DFT results

With PBEsol ΔSCF on r²SCAN+rVV10 geometries, we obtain for an O atom (bonded to H and C) of intact adsorbed EtCOOH on clean Ge(100)-p(2×2) surface with asymmetric dimers (coverage 0.78 per nm²) (remark: not checked against measurements; less sure, as electrons probably drifted into a level that the hole pulls down) a core-level O 1s binding-energy shift (relative to O bonded to H and C in gaseous EtCOOH) of -1.35 eV. With optB88-vdW//rev-vdW-DF2, we obtain for the reaction Ni(tmeda)(CH3)Cl* + H* → Ni(tmeda)Cl* + CH4* on Al-terminated Ni2Al3(10-11) (tmeda: tetramethylethylenediamine) (remark: the same calculation in rev-vdW-DF2 missed its lab check; a bond is so stretched that an adsorbate may be little more than its pieces; the barrier may be far too high, as the path may not begin at the reactant's lowest pose; only an estimate, as no saddle converged; further bonds break past the saddle) an activation barrier with respect to the separately adsorbed reactants of 2.72 eV.